Simulation summary

In3AsSb2 in Imm2 (+2.25% biaxial strain in the (001) plane, other dimensions held) was studied in PET-OMAD-S (machine-learned potential) (remark: without LO-TO splitting), where its highest-frequency Γ mode without LO–TO splitting equals 194 1/cm.